r²SCAN+rVV10, averaged at 300 K run on tetragonal Zr2Ir2SbAs (space group P-4m2) finished: avg. m_h* = 0.56 m₀
a calculation of effective masses (r²SCAN on HSE06's structure, without spin-orbit coupling) run on hexagonal yttrium oxysulphide (space group P-3m1) finished: avg. m_h* = 1.12 m₀, electron density-of-states effective mass = 1.09 m₀, effective electron mass m_n* in the direction of lowest mass = 0.64 m₀, largest principal value of the conduction-band effective mass tensor = 0.86 m₀, energy separation to the next conduction band at the CBM = 2.39 eV, hole density-of-states effective mass = 3.03 m₀